La3Ag2Al (P-3m1) by DFT (PBEsol) (remark: without LO-TO splitting) -> highest phonon wavenumber at q = 0 (without LO–TO splitting) 207 cm^-1
LiF$_2$ (P$\bar{1}$) by HSE06 hybrid DFT -> calculated band gap 4.4 eV
LaRhPoO$_6$ (P312) by r2SCAN meta-GGA -> lowest Γ-point phonon frequency excluding acoustic modes (imaginary reported as negative) 111.0 cm^-1
Al$_3$B$_2$NP$_4$ (R3m) by DFT (PBEsol) -> atomic volume 15 Å³ per atom
PdCo$_8$ (I4/mmm) by DFT (PBEsol) -> C$_{13}$ 188.2 GPa, C$_{33}$ 319.0 GPa, C$_{44}$ 156.9 GPa, highest spin magnetic moment among all atomic sites 1.731 μB, ν$_H$ 0.295, polycrystalline longitudinal sound velocity 6.243 km/s
TaRu$_2$Cu (Fm$\bar{3}$m) by DFT (PBEsol) -> ΔH$_f$ -0.1 eV per atom
TiNb$_3$B$_4$ (Cm) by r2SCAN+SOC -> density of states N(E) averaged over approximately E$_F$ ± 0.2 eV 0.268 states/eV per atom
Rh3Cd (P63/mmc) by DFT (PBEsol) -> lowest Γ-point phonon frequency excluding acoustic modes (imaginary reported as negative) 75.00 cm^-1, phonon resistivity ρ$_{ph}$ perpendicular to c at T = 300 K 25.59 micro-ohm cm, c-axis ρ$_e$-ph at 300 K 45.51 micro-ohm cm, total EPC strength λ 0.468, electron mean free path λ (300 K) 3.821 nm